## Na3PoF (space group Pm-3m)
HSE06 results
theoretical direct band gap: 2.53 eV
theoretical SOC-corrected band gap: 1.72 eV
theoretical minimum direct band gap with spin-orbit coupling: 1.86 eV